Simulation summary

According to scalar-relativistic r2SCAN, the aluminum–yttrium neutral-atom pair in isolation (lowest state identified, negative values mean the yttrium end is negative) has an electric dipole moment μ(r = 1.8 Å) of 5.95 D, an electric dipole moment μ(r = 2 Å) of 1.87 D, an electric dipole moment μ(r = 2.2 Å) of 2.54 D and an electric dipole moment μ(r = 2.4 Å) of 1.94 D.
According to PBE0-D3(BJ), gaseous Mo(NH2)4 has a dipole moment μ of 0.00 D, an energy of the highest occupied molecular orbital of -4.16 eV, a calculated frontier orbital energy gap of 3.75 eV, a zero-point energy (ZPE) of 269.9 kJ/mol, a S°(298 K) of 362 J/(mol K) and a strongest IR band position (harmonic) of 514 1/cm.
According to PBE0-D3(BJ), gaseous Co(iPr-fmd)3 (iPr-fmd: N,N'-diisopropylformamidinato) has a dipole moment μ of 0.65 D, an energy of the highest occupied molecular orbital of -5.31 eV, a calculated frontier orbital energy gap of 4.89 eV, a zero-point energy (ZPE) of 1714.8 kJ/mol, a S°(298 K) of 860 J/(mol K) and a strongest IR band position (harmonic) of 1669 1/cm.
According to ωB97M-V without VV10//ωB97X-D3(BJ), gaseous Ni(C2H4) (name: (ethylene)nickel) has a permanent dipole moment of 1.72 D.
According to ωB97X-D3(BJ), gaseous Ru(OSi(OH)3)Cp has a total dipole moment of 1.90 D.
According to ωB97M-V without VV10//ωB97X-D3(BJ), gaseous butyrolactone (name: γ-butyrolactone) has a permanent dipole moment of 4.74 D and an isotropic static electronic polarizability of 7.82 Å³.
At the PBE0-D3(BJ) level, gaseous Al(MeCp)(CH3)2 shows a total dipole moment of 1.23 D, a HOMO level of -6.07 eV, a calculated HOMO-LUMO gap (E_LUMO − E_HOMO) of 5.72 eV, a zero-point energy (ZPE) of 479.1 kJ/mol and a S°(298 K) of 443 J/(mol K).
According to PBE0-D3(BJ), gaseous WCl5(NH2) has a dipole moment μ of 3.44 D, an energy of the highest occupied molecular orbital of -8.39 eV, a calculated frontier orbital energy gap of 3.65 eV, a zero-point energy (ZPE) of 87.7 kJ/mol, a S°(298 K) of 433 J/(mol K) and a strongest IR band position (harmonic) of 687 1/cm.
At the scalar-relativistic r2SCAN level, the sodium–platinum neutral-atom pair in isolation (lowest state identified, negative values mean the platinum end is negative) shows an electric dipole moment μ(r = 1.2 Å) of -1.70 D, an electric dipole moment μ(r = 1.3 Å) of -4.63 D, an electric dipole moment μ(r = 1.4 Å) of -5.19 D, an electric dipole moment μ(r = 1.5 Å) of -5.13 D, an electric dipole moment μ(r = 1.6 Å) of -5.07 D and an electric dipole moment μ(r = 1.8 Å) of -5.15 D.
According to ωB97M-V without VV10//ωB97X-D3(BJ), gaseous FeCl (name: iron monochloride) (remark: a ground state's spin is unsure) has a permanent dipole moment of 2.32 D.
According to PBE0-D3(BJ), gaseous [Ga(NMe2)]2 has a dipole moment μ of 0.57 D, an energy of the highest occupied molecular orbital of -4.99 eV, a calculated frontier orbital energy gap of 3.57 eV, a zero-point energy (ZPE) of 426.9 kJ/mol, a S°(298 K) of 465 J/(mol K) and a strongest IR band position (harmonic) of 2975 1/cm.
According to scalar-relativistic r2SCAN, the chlorine–bismuth neutral-atom pair in isolation (lowest state identified, negative values mean the bismuth end is negative) has an electric dipole moment μ(r = 0.3 Å) of 3.83 D, an electric dipole moment μ(r = 0.35 Å) of 4.43 D, an electric dipole moment μ(r = 0.4 Å) of 4.31 D, an electric dipole moment μ(r = 0.45 Å) of 2.17 D, an electric dipole moment μ(r = 0.5 Å) of -1.69 D and an electric dipole moment μ(r = 0.6 Å) of -3.08 D.
At the rev-vdW-DF2 level, gaseous Rh(C8H12)(C7H7O) (C8H12 has SMILES CC1=C(C)C(C)=C1C, C7H7O has SMILES CC([O-])=C1C=CC=C1) (from the crystal with space group P-1, 2 formula units per primitive cell, hypothetical packing copied from the Co analogue) shows a permanent dipole moment of 4.41 D and a ⟨Rh–C⟩ of 2.184 Å.
At the PBE0-D3(BJ) level, gaseous ZnEt2(NHMe2) shows a dipole moment μ of 3.51 D, an energy of the highest occupied molecular orbital of -5.93 eV, a calculated frontier orbital energy gap of 5.53 eV, a zero-point energy (ZPE) of 585.8 kJ/mol, a S°(298 K) of 487 J/(mol K) and a strongest IR band position (harmonic) of 3006 1/cm.
At the ωB97M-V without VV10//ωB97X-D3(BJ) level, gaseous SiF3(OEt) (name: ethoxytrifluorosilane) shows a permanent dipole moment of 2.68 D.
According to ωB97X-D3(BJ), gaseous Cu(CH3CH(CH2)NC(CH3)NCH(CH3)CH3) has a total dipole moment of 2.92 D.